crystal, symmetry, system, theory, remark, result
SrY₂F₈, P4/mmm, "point defect O_{F}, on 1 of 24 sublattice sites", r²SCAN+rVV10, -, net μ_spin per cell 1 μ_B; largest local spin magnetic moment μ_spin 0.895 μ_B
ZnTe (zinc telluride), -, "point defect Re_{Zn}, on 1 of 16 sublattice sites", DFT-PBEsol, -, net μ_spin per cell 1 μ_B; largest local spin magnetic moment μ_spin 0.493 μ_B
Al₅P₄Sb, I4̄, "point defect Pᵢ×, calculated in a cell of 40 atoms", DFT-PBEsol, -, net μ_spin per cell 1 μ_B; largest local spin magnetic moment μ_spin 0.234 μ_B
Mo2S3Te, C2/m, "neutral Mo-on-Te antisite, 24-atom cell", HLE16, "doubtful: the moment doesn't fit the electron count, so bands are partly filled on this k-mesh", net μ_spin per cell 2.125 μ_B; largest local spin magnetic moment μ_spin 3.368 μ_B
perovskite potassium metatantalate, -, "point defect Pt_{Ta}, on 1 of 7 sublattice sites", DFT (r2SCAN), -, net μ_spin per cell 0.999 μ_B; largest local spin magnetic moment μ_spin 0.341 μ_B
In₂Al₅As₆Sb, Cm, "point defect V_{As}× (site 1 of 6), calculated in a cell of 42 atoms", DFT-PBEsol, doubtful, net μ_spin per cell 0.982 μ_B
Mg₂ZnSSe₂, Cmc2₁, "point defect As_{Se}, on 1 of 16 sublattice sites", r²SCAN+rVV10, -, net μ_spin per cell 1 μ_B; largest local spin magnetic moment μ_spin 0.369 μ_B
wattersite (CrHg₅O₆), -, "point defect Ag_{Hg} (site 1 of 3), on 1 of 10 sublattice sites", DFT-PBEsol, -, net μ_spin per cell 0.999 μ_B; largest local spin magnetic moment μ_spin 0.379 μ_B
Fe₂Pd₉Ni, P4/mmm, "point defect V_{Ni}×, calculated in a cell of 48 atoms", r²SCAN+rVV10, doubtful, net μ_spin per cell 42.24 μ_B
Cd4S3Te, P-4m2, "neutral Cd vacancy (next to 2 S and 2 Te), 32-atom cell", DFT (LDA), "doubtful: the moment doesn't fit the electron count, so bands are partly filled on this k-mesh", net μ_spin per cell 0.734 μ_B; largest local spin magnetic moment μ_spin 0.238 μ_B
spinel magnesium orthogermanate, -, "point defect Bi_{Ge}, on 1 of 8 sublattice sites", r²SCAN+D3(BJ)-ATM, -, net μ_spin per cell 1 μ_B; largest local spin magnetic moment μ_spin 0.180 μ_B
MgCu2SiS4, Pmn21, "Mo substituting for Mg, 1 in 4", DFT-PBEsol, -, net μ_spin per cell 2 μ_B; largest local spin magnetic moment μ_spin 1.115 μ_B